Q: What does DFT-LDA give for γ-Ag3SI?
A: The calculated widest gap near the Fermi level is 0.362 eV and the calculated gap between filled and empty levels is 0.362 eV.
When Ag3SI (β, Pm-3m) is measured, the optical gap is 1.11 eV (298 K, annealed, photoacoustic spectroscopy).

Task: estimate the PET-MAD-S 1.6 (machine-learned potential) result for intermetallic ScPt3Al2(10-10) surface in P6_3/mmc (11.1 Å thick layer).
Answer: surface energy 2.00 J/m2

Q: What does GGA-PBEsol give for the (001) face of copper palladium bismuth selenide (CuPdBiSe3) in P2_12_12_1 (13.3 Å thick layer)?
A: The electron affinity is 4.71 eV.

Task: estimate the r²SCAN result for a neutral Ba interstitial in BaCdOPo in P63mc (32-atom cell).
Answer: largest shift of a host atom 0.346 Å

Task: estimate the HSE result for neutral interstitial Ge in barium copper gallium germanide (Ba2CuGa3Ge4) in P-4m2 (30-atom simulation cell).
Answer: density of states within about 0.4 eV of the Fermi level 0.240 states/eV per atom

Task: estimate the HSE06+D3(BJ) result for a Se dopant on a S site (site 1 of 3) in Ga4TeS3 in Cm (substitution level 1/12).
Answer: calculated widest gap near the Fermi level 1.875 eV and calculated gap between filled and empty levels 1.875 eV

Q: What does optPBE-vdW give for a Cd dopant on a Pd site (12-fold site) in intermetallic LaPd8Cu4 in C2/m (substitution level 1/16) (remark: doubtful: it includes the strain energy of another functional's geometry)?
A: The substitution energy is -0.24 eV.

Task: estimate the r²SCAN result for intermetallic VMoFe2(110) surface in P4/mmm (5.8 Å thick layer) (remark: doubtful).
Answer: density of states within about 0.2 eV of the Fermi level 0.910 states/eV per atom, spin polarisation near the Fermi level -11.18 % and largest spin moment on one atom 2.587 μB

Q: What does r2SCAN+SOC give for a neutral Ag-on-Ir antisite in intermetallic IrAg2Zn5 in C2/m (32 atoms per supercell, pure elements as reference) (remark: doubtful: it includes the strain energy of another functional's geometry)?
A: The formation energy is 0.96 eV.

Task: estimate the BLYP result for a Cl dopant on a Br site (site 2 of 2) in Cs2TaSBr5 in I4mm (substitution level 1/20).
Answer: substitution energy -0.48 eV

Q: What does SevenNet-l3i5 (machine-learned potential) give for indium telluride (In2Te3) in R-3c?
A: The formation energy is -0.22 eV/atom.
When In2Te3 (F-43m) is measured, the formation enthalpy is -45.8 kcal/mol (298 K).

Q: What does GGA-PBEsol give for intermetallic BaSrNi4Zn6 in Amm2?
A: The formation energy is -0.24 eV/atom.

Q: What does HSE give for intermetallic PdCuSn2(11-20) surface in P-3m1 (6.1 Å thick layer) (remark: doubtful: it includes the strain energy of another functional's geometry)?
A: The surface energy is 0.94 J/m2.

Task: estimate the GGA-PBEsol result for a Co dopant on a Ge site in hafnium germanide (Hf5Ge3) in P6_3/mcm (substitution level 1/12).
Answer: density of states within about 0.4 eV of the Fermi level 0.589 states/eV per atom

Q: What does r²SCAN give for a Pb dopant on an Al site in hafnium aluminum nitride (Hf3AlN) in Cmcm (substitution level 1/6)?
A: The substitution energy is 0.97 eV.

Task: estimate the r²SCAN result for a Cd dopant on a Pd site in intermetallic Ba2SrPd in Immm (20% Cd substitution).
Answer: density of states within about 0.4 eV of the Fermi level 0.915 states/eV per atom